Calculated properties

LaNi2Zn3 (P6/mmm) by DFT (r2SCAN) -> unsigned quadrupole coupling constant (QCC) of Ni 9.71 MHz, frequency of the uppermost Ni NQR line 4.86 MHz, electric field gradient Vzz at Zn 5.85 ×10²¹ V/m², asymmetry parameter of the electric field gradient at Zn 0.70, unsigned quadrupole coupling constant (QCC) of Zn 17.3 MHz, frequency of the uppermost Zn NQR line 4.80 MHz
Ag15In4Sb (No. 123) by DFT (r2SCAN) -> CIELAB lightness 90, a* 3, colour coordinate b* 8, C*ab 9
SrCo2In9 (No. 191) by DFT (r2SCAN) -> single-crystal elastic constant C11 112 GPa, single-crystal elastic constant C12 54.6 GPa, single-crystal elastic constant C13 36.2 GPa, single-crystal elastic constant C33 102 GPa, single-crystal elastic constant C44 35.4 GPa
K2CeBr2Cl4 (No. 12) by r2SCAN+rVV10 -> formation energy from the elements -2.18 eV atom⁻¹
KY(SO4)2 (No. 148) by r2SCAN+SOC -> band gap Eg including spin-orbit coupling (r2SCAN) 6.38 eV
C4H7O2N (P21) by r2SCAN+rVV10 -> bulk modulus K 15 GPa
Cs2TiTe2Se (P-1) by hybrid DFT (HSE06) -> calculated bandgap energy 1.66 eV
PrNi2B2C (I4/mmm) by DFT (r2SCAN) -> Pr 5d PDOS at EF (states/eV/Pr atom) 0.44, Ni 3d PDOS at EF (states/eV/Ni atom) 0.55, B 2p PDOS at EF (states/eV/B atom) 0.18, C 2p PDOS at EF (states/eV/C atom) 0.065
C22H16N2O (No. 1) by r2SCAN+rVV10 -> electron DOS mass mde 4.6 m₀, NC (300 K) 2.5e+20 cm^-3, energy separation to the next conduction band 0.39 eV, hole effective mass mp* 24 m₀, mh* (DOS) 13 m₀, effective density of states in the valence band at 300 K 1.2e+21 cm^-3
CaScMg2Au4 (No. 166) by DFT (r2SCAN) -> Ca 3d PDOS at EF (states/eV/Ca atom) 0.55, Sc 3d PDOS at EF (states/eV/Sc atom) 1.35, Au 5d PDOS at EF (states/eV/Au atom) 0.065
La5MgZn4 (P4/mmm) by DFT (r2SCAN) -> bulk modulus K 45 GPa
Ti5Fe4In (No. 123) by DFT (r2SCAN) -> d ln μ/d ln V of the magnetic moment μ 3.16, inverse volume compressibility 103 GPa
Mg30MnNbO32 (P4/mmm) by r2SCAN+U -> mean Bader atomic volume of magnesium 4.5 Å^3, mean Bader atomic volume of manganese 9.0 Å^3, mean Bader atomic volume of niobium 13.7 Å^3, mean Bader atomic volume of oxygen 14.0 Å^3
CsFePdF6 (No. 149) by r2SCAN+U -> local magnetic moment on Fe 4.09 μB, local magnetic moment on Pd -1.42 μB
HfZrRhZn (No. 99) by DFT (r2SCAN) -> single-crystal elastic constant C11 195 GPa, single-crystal elastic constant C12 138 GPa, single-crystal elastic constant C13 115 GPa, single-crystal elastic constant C33 176 GPa, single-crystal elastic constant C44 42.1 GPa, single-crystal elastic constant C66 59.6 GPa
FeSO3 (No. 148) by hybrid DFT (HSE06) -> max. abs. magnetic moment per Fe atom (within atomic spheres) 3.49 μB